AlN(101̄0) (clean surface), C atom (in C5H7O2; bonded to O and 2 C, and to N of the surface) of reacted acetylacetone (enol) (split into C5H7O2 (on Al and N) and H (on N)), coverage 1.08 × 10¹⁴ cm⁻²; r2SCAN on r2SCAN+rVV10 geometries (remark: other products may be lower); Q_Bader of C (ground state) 0.83 e; Bader charge on C in the core-hole state, including the charge of the hole -0.24 e; ΔN_Bader of the adsorbate (core-hole state minus ground state, overestimates charge transfer) 0.56
dimerized (100) face of Si₀.₅Ge₀.₅ (2×1 reconstruction, every dimer atom singly Cl-terminated), AsH3 adsorbed, in-plane cell area 1.22 nm²; HSE06-D3(BJ)//r2SCAN+rVV10 (remark: not checked against measurements; one random arrangement of the alloy); non-dissociative adsorption energy (negative if bound) -0.21 eV
benzene adsorbed on bare monoclinic ZrO2(-111), adsorbed without dissociation, 0.75/nm²; rev-vdW-DF2//r2SCAN+rVV10; E_slab+ads − E_slab − E_ads,free -0.72 eV
interstitial O in a stack of amorphous SiO2 between Mo(110) electrodes with 1.8 more O per nm², 7.3 Å from the electrode's outer plane at interface 1, in the amorphous SiO2, 8.9×10¹³ per cm²; DFT-HSE06 (remark: one site in one model; includes another atom's leaving its site; only metastable here); defect charge state with EF aligned to the electrode Fermi level -1 e; ΔN_Bader of the electrode due to the defect (positive for electrons gained) -0.38; shortest interatomic distance from the O atom to a bonded neighbor, Si 1.65 Å; Bader effective charge of the O atom (negative = electrons gained) -0.88 e
SiN* + * → N* + Si* on Al-terminated θ-CuAl₂(001), with * a surface site; harmonic transition-state theory on optB88-vdW//rev-vdW-DF2 (remark: the same calculation in rev-vdW-DF2 missed its lab check on barriers; the saddle has no imaginary mode on a rigid slab); 200 °C forward rate constant, log10(k/s⁻¹) 8.4; 300 °C forward rate constant, log10(k/s⁻¹) 9.2; 400 °C forward rate constant, log10(k/s⁻¹) 9.8; 300 °C reverse rate constant per site at unit coverages, log10(k/s⁻¹) 1.5
monoclinic HfO2 (space group P21/c), P on O's site, on the 4e site with 3 Hf + 1 O neighbours at a mean 2.19 Å, in the growth that favours it most, with chemical potentials relative to the elements of -0.16 eV for P and -4.35 eV for O; r2SCAN with HSE06 band edges (remark: an unsure finite-size correction; not checked against measurements); defect formation energy ΔHD,q (q = +5, EF = EV) -9.35 eV; defect formation energy ΔHD,q (q = +4, EF = EV) -6.53 eV
dimerized Si(100)-(2×1) with one terminal Si-F bond per dimer atom, etch step (*Si)2(*SiF)SiF + HF(g) → (*Si)2SiF2 + *SiHF (HF breaking the Si-Si dimer bond; doped with As; As in place of a subsurface Si, two bonds from the site), A_cell = 1.18 nm²; rev-vdW-DF2//r2SCAN+rVV10 (remark: not checked against measurements; a state is metallic, and so sensitive to the k-mesh); adsorption energy of the pre-reaction complex (negative if exothermic) -0.36 eV
vacancy of Mo in free-standing monolayer MoSSe (Janus 2H); rev-vdW-DF2 (remark: such values missed their lab check); transition level ε(-/2-) measured from the VBM 1.86 eV; transition level ε(-/2-) measured down from the CBM -0.25 eV; (-1/-2) charge transition level relative to the vacuum level -4.00 eV
SiO₂ film on the Si(110) substrate, O atom (bonded to 2 Si at 1.62 Å with an angle of 149°; 1.6 Å from the defect's centre; 1.8 Å into the amorphous SiO2 from the interface) at a Si dangling bond (backed by two O and one Si) (charge 0; spin moment 1 μB; 1.4 Å into the amorphous SiO2 from the interface) in a stack; PBEsol ΔSCF on HSE06 geometries (remark: atoms' shifts narrowly missed their lab check; one small model of the interface); ΔE_init(O 1s) relative to the mean binding energy inside defect-free a-SiO₂ 0.10 eV; O 1s final-state shift, referenced to the mean peak position in the interior of the pristine amorphous SiO₂ -0.90 eV
Pt(111) with a terrace O density of 8.4 per nm², etch step *PtO + *O → PtO2(g) (the Pt is an adatom, and takes O from the terrace), 1.07 nm² slab cell; RPBE//r2SCAN+rVV10 (remark: not checked against measurements; the saddle may be that of another motion); reaction barrier 0.36 eV; reverse barrier from the adsorbed products 1.93 eV; overall energy barrier, desorption included (largest energy rise from any state to any later state) 0.42 eV
Mo(C6H6)2 adsorbed on Mo(110), with half a layer of O in threefold hollows (2×1), coverage 0.89 per nm², reacted: split into MoC6H6 (on Mo and O) and C6H6 (unbound), 6 Mo-C bonds opened; vdW-DF2 (remark: not checked against measurements; other products may be lower); E_ads for reactive adsorption from the gas phase (negative if exothermic) -2.68 eV
polar Pca2₁ phase of Hf₀.₅Zr₀.₅O₂ with 6.25 cat.% Ti, single-domain (111) epitaxial film at 0% in-plane biaxial strain, single Hf₁₅Zr₁₅Ti₂O₆₄ SQS, 1 ∥ long axis, 3 ∥ polarization defined relative to the fluorite phase; DFT (LDA) (remark: not checked against measurements); elastic stiffness coefficient c11 (Voigt notation) 399 GPa; elastic stiffness coefficient c22 (Voigt notation) 401 GPa; elastic stiffness coefficient c33 (Voigt notation) 383 GPa; elastic stiffness coefficient c23 (Voigt notation) 132 GPa; elastic stiffness coefficient c13 (Voigt notation) 122 GPa; elastic stiffness coefficient c12 (Voigt notation) 160 GPa
orthorhombic Hf0.5Zr0.5O2(100) on amorphous SiO2, Si atom (bonded to 3 O at 1.64 to 1.73 Å and 1 Hf at 2.83 Å; 1.3 Å from the defect's centre; 0.4 Å into the amorphous SiO2 from the interface) at an O vacancy (charge -1; spin moment 1 μB; 0.3 Å into the orthorhombic Hf0.5Zr0.5O2 from the interface) in a stack; DFT-HSE06 (remark: one small model of the interface; the alloy is an ordered stand-in); q_Si (IAO, ground state) 0.99 e
an S vacancy with added 2 F near the interface of amorphous SiO2 on monolayer MoS2, 1.5 Å into the monolayer MoS2 from interface 1; TASK (remark: one site in one model; one charge is only metastable; a nearby site is lower; a lower state of another sort isn't counted; the same calculation in HSE06 missed its lab check); Fermi level at the +2/0 charge-state crossover, relative to the monolayer MoS₂ VBM -0.24 eV; Fermi level at the +1/0 charge-state crossover, relative to the monolayer MoS₂ VBM -0.55 eV
ligand redistribution B(CH₃)₃(g) + Si₂H₆(g) → BH(CH₃)₂(g) + CH₃SiH₂SiH₃(g); transition-state theory with Eckart tunneling on PW6B95-D3(BJ)//ωB97X-D3(BJ) (remark: not checked against measurements); log10 of the high-pressure-limit rate constant (cm³ molecule⁻¹ s⁻¹) at 100 °C -30.0; log10 of the high-pressure-limit rate constant (cm³ molecule⁻¹ s⁻¹) at 200 °C -26.7; log10 of the high-pressure-limit rate constant (cm³ molecule⁻¹ s⁻¹) at 300 °C -24.6; log10 of the high-pressure-limit rate constant (cm³ molecule⁻¹ s⁻¹) at 400 °C -23.1
the gas-phase ligand exchange Co(acac)2 + BH3 → CoH(acac) + BH2OC(CH3)(CHC(CH3)(O)), acac: acetylacetonate; transition-state theory with Eckart tunneling on ωB97M-V//ωB97X-D3(BJ) (remark: not checked against measurements); log10 of the high-pressure-limit rate constant (cm³ molecule⁻¹ s⁻¹) at 100 °C -17.1; log10 of the high-pressure-limit rate constant (cm³ molecule⁻¹ s⁻¹) at 200 °C -16.3; log10 of the high-pressure-limit rate constant (cm³ molecule⁻¹ s⁻¹) at 300 °C -15.8; log10 of the high-pressure-limit rate constant (cm³ molecule⁻¹ s⁻¹) at 400 °C -15.4